First-principles data

## hydroxylated (0001) surface of hexagonal La2O3 with 10.0 OH groups per nm², surface O atom (bonded to 2 H and La; donating an H bond to O; 0.7 Å above the adsorbate-free surface's top heavy atom) beside reacted SiHCl3 (split into Cl2HSi (on O) and Cl (on La)), adsorbate coverage of 0.83 per nm²
r²SCAN+rVV10 results
remark: one of several forms of this termination; the surface is metastable, as it has a lower form; other products may be lower
distance from O to its nearest bonded H neighbour: 0.96 Å
length of the longest oxygen–hydrogen bond: 1.02 Å
bond distance R(O–La): 2.69 Å
donated H-bond length (H···O): 1.51 Å